Calculations on a nanosheet of molybdic oxide (MoO3) with PBEsol yield an ionization potential (IP) of 8.5 eV.
Calculations on Al2GaAs2Sb (P3m1) with r²SCAN yield a volume of 25 Å3/atom.
With r²SCAN, we obtain for Mn4OF6 (Ccce) a largest on-site spin moment of 4.600 μB.
Calculations on příbramite (copper antimony diselenide) (Pnma) (-2% biaxial strain in the (010) plane) with PBE yield a volume of 24 Å3/atom.
Calculations on a sheet of Mo2SSe3 (+1.5% uniaxial strain along a shortest lattice vector) with Stillinger-Weber (force field) yield an energy relative to the unstrained structure of 2.095 meV per atom and a uniaxial stress (tension positive) of 1.442 N/m.
Calculations on a sheet of GaSe (-1% uniaxial strain along a shortest lattice vector) with PBE yield an energy relative to the unstrained structure of 0.762 meV per atom and a uniaxial stress (tension positive) of -0.686 N/m.
Calculations on zinc silicon diphosphide (ZnSiP2) (Ama2) with PET-MAD-S 1.6 (machine-learned potential) yield a relative energy E_rel (reference: I-42d ordering) of 58.98 meV per atom.
With PBE, we obtain for ScLuY2O6 (P3m1) (P3m1 order with 40% unlike pairs) a volume of 13 Å3/atom.